DFT results

Q: What does r2SCAN ΔSCF on r2SCAN+rVV10 geometries give for a Br atom (no bond to the surface; accepting 5 H bonds from N) of reacted HBr (split into Br (with no bond to the surface) and H (on N)) on (NH2 + H)/GaN(10-10) (one Ga-NH2 bond per top Ga, one N-H bond per top N) (coverage 1.01 per nm²) (remark: its lab check passed, but had no case like this; other products may be lower)?
A: The core-level Br 3d5/2 binding energy (from the vacuum level of the adsorbate-free surface, calibrated to one measured line) is 71.82 eV.

Task: estimate the r2SCAN+rVV10 + harmonic transition-state theory on rescaled r2SCAN geometries and vibrations result for diffusion of interstitial Cl in orthorhombic IrSi (Pnma) (in the slowest direction, along [100]) (remark: not checked against measurements; the small cell strains the interstitial, raising its energy; the small cell strains the saddle, raising its energy; most of the impurity would be trapped at vacancies, so a measured diffusivity would be lower).
Answer: log10 of the diffusivity in m²/s (100 °C) -23.8, log10 of the diffusivity in m²/s (400 °C) -16.2, log10 of the diffusivity in m²/s (800 °C) -12.7, activation energy of diffusion (Arrhenius slope at 400 °C) 1.26 eV and log10 of the diffusion prefactor D0 in m²/s (400 °C) -6.8

Task: estimate the HSE06 result for Hg_Si in zinc blende SiGe (F-43m) (an ordered alloy, charge 0, spin 1, about C3v symmetry, nucleus: Ge with 4 Si at 2.40 to 2.41 Å, 3.83 Å from the atom with the most spin, mean of 6 alike) (remark: the ground state is unsure; the isotropic part lacks core polarization).
Answer: principal ⁷³Ge hyperfine value (smallest in size) -1.91 MHz, principal ⁷³Ge hyperfine value (middle in size) -1.99 MHz and principal ⁷³Ge hyperfine value (largest in size) -5.23 MHz

Task: estimate the rev-vdW-DF2 result for an isolated Au atom adsorbed on 1L-MoS2 at +1.5% biaxial strain (remark: the same calculation in r2SCAN+rVV10 missed its lab check on barriers).
Answer: hopping diffusion barrier in the easiest direction 0.045 eV